{"compound": "Sc2MnAlB2", "space_group": "Cm", "method": "r²SCAN", "formation energy [eV/atom]": -0.46}
{"compound": "CuCoB₂O₅", "space_group": "P4₂/mcm", "method": "r²SCAN+U", "density [g/cm³]": 3.26, "energy above competing phases [meV/atom]": 223}
{"compound": "VNiSb", "space_group": "I4/mmm", "method": "r²SCAN", "density [g/cm³]": 8.21, "energy above competing phases [meV/atom]": 12, "cohesive energy [eV/atom]": 4.20, "states at Fermi level [per eV per atom]": 0.48}
{"compound": "Co₂RhSi", "space_group": "P4₂/mnm", "method": "r²SCAN", "volume [Å³/atom]": 12.2}
{"compound": "Cu₃WO₅", "space_group": "P2₁/m", "method": "r²SCAN+U", "volume [Å³/atom]": 14.9}
{"compound": "LaInO₃", "space_group": "Pnma", "method": "r²SCAN", "density [g/cm³]": 6.38, "cohesive energy [eV/atom]": 5.74}
{"compound": "HfAlC", "space_group": "P6₃/mmc", "method": "r²SCAN", "net magnetic moment [μB/atom]": 0.00}
{"compound": "ZrTi₂Fe₂Rh₃Sn₃", "space_group": "P3m1", "method": "r²SCAN", "bulk modulus [GPa]": 149}
{"compound": "BaAl2ZrO6", "space_group": "P-1", "method": "r²SCAN", "volume [Å³/atom]": 14.1}
{"compound": "CuMn₃F₈", "space_group": "C2/m", "method": "r²SCAN+U", "volume [Å³/atom]": 12.5}
{"compound": "In₂AlN₂", "space_group": "Pmc2₁", "method": "r²SCAN", "density [g/cm³]": 6.10, "energy above competing phases [meV/atom]": 48, "cohesive energy [eV/atom]": 4.24, "states at Fermi level [per eV per atom]": 0.08}
{"compound": "HfTiSiO₆", "space_group": "P2₁2₁2", "method": "r²SCAN", "volume [Å³/atom]": 10.1}
{"compound": "Mg₂BN₂F", "space_group": "R3̄m", "method": "r²SCAN+rVV10", "calculated band gap [eV]": 3.45}
{"compound": "BaLaYMnO₆", "space_group": "P2₁", "method": "r²SCAN+U", "density [g/cm³]": 6.35}
{"compound": "GeB₂Se₅", "space_group": "Cmc2₁", "method": "r²SCAN+rVV10", "volume [Å³/atom]": 19.9}
{"compound": "ScHf(CN2)2N", "space_group": "P1", "method": "r²SCAN+rVV10", "formation energy [eV/atom]": -1.03}